A Si dangling bond (backed by three Si, a centre of the Pb family) with As in place of the Si near the interface of Si₄O₅N₂/Si(001) (0.9 Å into the Si from interface 1) was studied in r²SCAN (remark: one site in one model; not checked against measurements), where its passivation reaction energy (negative if exothermic) exchanging atoms with grey As and Si (Fermi level at mid-gap of Si) equals -1.15 eV.